Relaxed structures from a DFT study of MoO2F2 adsorbed on Mo(110) precovered with 14.3 Zn per nm²

They can include metastable forms and reference structures, such as a clean host or a free molecule. Learned potentials proposed many of the starting structures, and made any amorphous part.

A slab (F2Mo65O2Zn16), relaxed in rev-vdW-DF2 with the first 32 atoms held:
85
Lattice="10.9074 0 0 -3.6358 10.2836 0 0 0 25" pbc="T T F"
Mo 0 0 6
Mo 2.727 0 6
Mo 5.454 0 6
Mo 8.181 0 6
Mo -0.909 2.571 6
Mo 1.818 2.571 6
Mo 4.545 2.571 6
Mo 7.272 2.571 6
Mo -1.818 5.142 6
Mo 0.909 5.142 6
Mo 3.636 5.142 6
Mo 6.363 5.142 6
Mo -2.727 7.713 6
Mo 0 7.713 6
Mo 2.727 7.713 6
Mo 5.454 7.713 6
Mo 0.909 1.285 8.226
Mo 3.636 1.285 8.226
Mo 6.363 1.285 8.226
Mo 9.089 1.285 8.226
Mo 0 3.856 8.226
Mo 2.727 3.856 8.226
Mo 5.454 3.856 8.226
Mo 8.181 3.856 8.226
Mo -0.909 6.427 8.226
Mo 1.818 6.427 8.226
Mo 4.545 6.427 8.226
Mo 7.272 6.427 8.226
Mo -1.818 8.998 8.226
Mo 0.909 8.998 8.226
Mo 3.636 8.998 8.226
Mo 6.363 8.998 8.226
Mo 7.266 2.574 10.449
Mo 3.641 5.138 10.449
Mo 6.365 5.146 10.447
Mo 8.179 7.711 10.447
Mo -3.632 10.281 10.448
Mo 2.729 0.002 10.469
Mo 5.447 0.002 10.47
Mo 8.179 0.001 10.454
Mo -0.904 2.567 10.456
Mo 1.823 2.566 10.469
Mo 4.546 2.571 10.466
Mo -1.816 5.139 10.454
Mo 0.911 5.141 10.453
Mo -0.004 7.716 10.45
Mo 2.722 7.717 10.457
Mo 5.45 7.715 10.454
Mo 9.094 1.286 12.612
Mo 8.186 3.866 12.621
Mo -0.915 6.42 12.624
Mo 1.816 6.429 12.612
Mo 4.55 6.434 12.624
Mo 7.267 6.422 12.632
Mo 6.359 8.99 12.623
Mo 0.921 1.292 12.689
Mo 3.637 1.286 12.693
Mo 6.359 1.284 12.675
Mo 5.449 3.848 12.665
Mo -0.002 3.861 12.658
Mo 2.726 3.856 12.671
Mo -1.822 8.992 12.656
Mo 0.91 9.014 12.695
Mo 3.64 8.998 12.663
Zn 8.258 0.021 14.809
Zn 7.291 2.617 14.801
Zn 9.935 2.562 14.818
Zn -1.806 5.131 14.829
Zn 0.899 5.209 14.811
Zn 3.658 5.174 14.808
Zn 6.376 5.17 14.83
Zn 2.736 7.64 14.82
Zn -0.005 7.654 14.808
Zn 5.434 7.726 14.829
Zn 8.152 7.678 14.813
Zn -0.993 10.19 14.838
Zn 7.219 10.264 14.809
Zn 1.731 2.648 14.856
Zn 4.574 2.651 14.888
Zn 1.943 10.207 14.876
O 5.387 0.558 16.815
F 2.312 2.687 16.837
O 2.715 0.054 16.855
Mo 3.859 1.365 17.163
F 4.103 2.223 18.791

A slab (F2Mo65O2Zn16), relaxed in rev-vdW-DF2 with the first 32 atoms held:
85
Lattice="10.9074 0 0 -3.6358 10.2836 0 0 0 25" pbc="T T F"
Mo 0 0 6
Mo 2.727 0 6
Mo 5.454 0 6
Mo 8.181 0 6
Mo -0.909 2.571 6
Mo 1.818 2.571 6
Mo 4.545 2.571 6
Mo 7.272 2.571 6
Mo -1.818 5.142 6
Mo 0.909 5.142 6
Mo 3.636 5.142 6
Mo 6.363 5.142 6
Mo -2.727 7.713 6
Mo 0 7.713 6
Mo 2.727 7.713 6
Mo 5.454 7.713 6
Mo 0.909 1.285 8.226
Mo 3.636 1.285 8.226
Mo 6.363 1.285 8.226
Mo 9.089 1.285 8.226
Mo 0 3.856 8.226
Mo 2.727 3.856 8.226
Mo 5.454 3.856 8.226
Mo 8.181 3.856 8.226
Mo -0.909 6.427 8.226
Mo 1.818 6.427 8.226
Mo 4.545 6.427 8.226
Mo 7.272 6.427 8.226
Mo -1.818 8.998 8.226
Mo 0.909 8.998 8.226
Mo 3.636 8.998 8.226
Mo 6.363 8.998 8.226
Mo 2.721 0.004 10.45
Mo -0.904 2.567 10.449
Mo 1.823 2.577 10.441
Mo 3.635 5.142 10.447
Mo 6.36 5.144 10.447
Mo 2.729 7.71 10.447
Mo -0.001 0.001 10.469
Mo 4.548 2.567 10.454
Mo 7.275 2.568 10.455
Mo 0.905 5.143 10.453
Mo 9.083 5.146 10.456
Mo -0.004 7.716 10.454
Mo 5.455 7.715 10.471
Mo 8.171 7.719 10.474
Mo 1.826 10.279 10.457
Mo 4.553 10.276 10.476
Mo 3.644 1.294 12.62
Mo 5.447 3.844 12.616
Mo 0.008 3.87 12.616
Mo 2.727 3.855 12.63
Mo 8.18 3.86 12.616
Mo 1.808 6.418 12.62
Mo 4.533 6.412 12.638
Mo 0.911 8.996 12.614
Mo 0.906 1.287 12.659
Mo 6.365 1.286 12.664
Mo 9.094 1.284 12.68
Mo -0.909 6.43 12.655
Mo 7.268 6.435 12.691
Mo -1.818 9.004 12.675
Mo 3.647 8.999 12.696
Mo 6.365 9.005 12.734
Zn 2.784 0.031 14.811
Zn -0.876 2.638 14.8
Zn 1.844 2.594 14.822
Zn 4.566 2.562 14.827
Zn 7.273 2.622 14.808
Zn 3.615 5.113 14.819
Zn 6.356 5.061 14.81
Zn 9.092 5.108 14.817
Zn 0.892 5.155 14.827
Zn 5.358 7.567 14.827
Zn -2.685 7.692 14.841
Zn 0.034 7.725 14.814
Zn 2.65 7.681 14.812
Zn 1.764 10.271 14.817
Zn 8.1 0.032 14.866
Zn 0.13 0.135 14.922
O 8.698 0.136 16.768
F 7.985 8.123 16.832
F 5.467 7.718 16.96
Mo 6.462 9.426 17.229
O 7.163 10.146 18.583

A slab (F2Mo65O2Zn16), relaxed in rev-vdW-DF2 with the first 32 atoms held:
85
Lattice="10.9074 0 0 -3.6358 10.2836 0 0 0 25" pbc="T T F"
Mo 0 0 6
Mo 2.727 0 6
Mo 5.454 0 6
Mo 8.181 0 6
Mo -0.909 2.571 6
Mo 1.818 2.571 6
Mo 4.545 2.571 6
Mo 7.272 2.571 6
Mo -1.818 5.142 6
Mo 0.909 5.142 6
Mo 3.636 5.142 6
Mo 6.363 5.142 6
Mo -2.727 7.713 6
Mo 0 7.713 6
Mo 2.727 7.713 6
Mo 5.454 7.713 6
Mo 0.909 1.285 8.226
Mo 3.636 1.285 8.226
Mo 6.363 1.285 8.226
Mo 9.089 1.285 8.226
Mo 0 3.856 8.226
Mo 2.727 3.856 8.226
Mo 5.454 3.856 8.226
Mo 8.181 3.856 8.226
Mo -0.909 6.427 8.226
Mo 1.818 6.427 8.226
Mo 4.545 6.427 8.226
Mo 7.272 6.427 8.226
Mo -1.818 8.998 8.226
Mo 0.909 8.998 8.226
Mo 3.636 8.998 8.226
Mo 6.363 8.998 8.226
Mo 7.271 2.565 10.446
Mo 2.73 7.719 10.447
Mo 0.001 0.002 10.455
Mo 5.455 0 10.457
Mo 8.18 0.002 10.456
Mo 1.812 2.575 10.461
Mo 4.546 2.571 10.45
Mo 9.995 2.573 10.463
Mo -1.818 5.141 10.463
Mo 0.904 5.147 10.458
Mo 3.627 5.145 10.453
Mo 6.371 5.141 10.457
Mo -2.724 7.71 10.459
Mo 0.006 7.712 10.458
Mo 5.456 7.712 10.454
Mo -0.911 10.282 10.459
Mo 3.647 1.285 12.628
Mo 6.359 1.278 12.629
Mo 5.442 3.847 12.615
Mo 2.725 3.857 12.642
Mo 4.545 6.429 12.635
Mo -1.812 9.005 12.644
Mo 3.646 9.009 12.631
Mo 6.355 8.996 12.617
Mo 0.909 1.294 12.677
Mo 9.093 1.288 12.67
Mo -0.014 3.848 12.665
Mo 8.189 3.849 12.676
Mo -0.9 6.436 12.671
Mo 1.813 6.438 12.667
Mo 7.266 6.429 12.672
Mo 0.908 8.998 12.669
Zn 2.725 0.015 14.826
Zn 5.459 0.02 14.833
Zn 1.939 2.539 14.809
Zn 7.235 2.545 14.813
Zn 4.58 2.578 14.836
Zn 0.985 5.12 14.817
Zn 3.623 5.14 14.837
Zn 6.238 5.123 14.808
Zn 8.927 5.215 14.801
Zn 2.803 7.731 14.803
Zn 5.471 7.718 14.831
Zn 8.131 7.798 14.81
Zn 7.267 10.237 14.822
Zn 4.54 10.262 14.841
Zn 9.99 2.477 14.905
Zn 0.048 7.755 14.891
O -0.265 3.216 16.732
O 8.943 5.331 16.839
F 0.175 6.934 16.843
Mo -0.274 4.939 17.144
F 0.659 5.085 18.747

A slab (F2Mo65O2Zn16), relaxed in rev-vdW-DF2 with the first 32 atoms held:
85
Lattice="10.9074 0 0 -3.6358 10.2836 0 0 0 25" pbc="T T F"
Mo 0 0 6
Mo 2.727 0 6
Mo 5.454 0 6
Mo 8.181 0 6
Mo -0.909 2.571 6
Mo 1.818 2.571 6
Mo 4.545 2.571 6
Mo 7.272 2.571 6
Mo -1.818 5.142 6
Mo 0.909 5.142 6
Mo 3.636 5.142 6
Mo 6.363 5.142 6
Mo -2.727 7.713 6
Mo 0 7.713 6
Mo 2.727 7.713 6
Mo 5.454 7.713 6
Mo 0.909 1.285 8.226
Mo 3.636 1.285 8.226
Mo 6.363 1.285 8.226
Mo 9.089 1.285 8.226
Mo 0 3.856 8.226
Mo 2.727 3.856 8.226
Mo 5.454 3.856 8.226
Mo 8.181 3.856 8.226
Mo -0.909 6.427 8.226
Mo 1.818 6.427 8.226
Mo 4.545 6.427 8.226
Mo 7.272 6.427 8.226
Mo -1.818 8.998 8.226
Mo 0.909 8.998 8.226
Mo 3.636 8.998 8.226
Mo 6.363 8.998 8.226
Mo 2.722 0.004 10.449
Mo -0.904 2.567 10.449
Mo 1.822 2.576 10.445
Mo 3.634 5.139 10.445
Mo 6.358 5.144 10.449
Mo 2.731 7.709 10.449
Mo 4.547 2.569 10.453
Mo 7.274 2.569 10.452
Mo 0.906 5.143 10.453
Mo 9.084 5.146 10.457
Mo -0.002 7.714 10.452
Mo 5.455 7.715 10.472
Mo 8.171 7.718 10.472
Mo 1.824 10.279 10.456
Mo 4.553 10.276 10.472
Mo 7.271 10.282 10.467
Mo 3.642 1.292 12.626
Mo 5.448 3.847 12.621
Mo 0.005 3.864 12.626
Mo 2.724 3.852 12.632
Mo 8.18 3.86 12.615
Mo 1.811 6.419 12.621
Mo 0.913 8.998 12.615
Mo 0.907 1.282 12.66
Mo 6.362 1.289 12.653
Mo 9.098 1.289 12.665
Mo -0.906 6.427 12.653
Mo 4.54 6.42 12.655
Mo 7.266 6.437 12.687
Mo -1.817 9.007 12.665
Mo 3.647 8.995 12.687
Mo 6.364 9.001 12.724
Zn 2.754 0.039 14.811
Zn 8.133 0.055 14.816
Zn -0.887 2.613 14.811
Zn 1.828 2.591 14.827
Zn 4.56 2.561 14.827
Zn 7.27 2.616 14.812
Zn 3.612 5.114 14.815
Zn 6.363 5.063 14.813
Zn 9.092 5.101 14.818
Zn 0.889 5.157 14.827
Zn -2.665 7.691 14.816
Zn 0.038 7.73 14.812
Zn 2.647 7.691 14.813
Zn 1.773 10.277 14.818
Zn 0.077 0.114 14.941
Zn 5.347 7.567 14.88
F 8.626 0.125 16.893
O 5.468 7.735 16.894
F -2.758 8.176 16.894
Mo 6.477 9.16 17.247
O 6.808 9.632 18.837
